Calculated properties

Q: What does PET-MAD-S 1.6 (machine-learned potential) give for Sc2GaN3 (P4/mmm)?
A: The compression modulus is 204 GPa.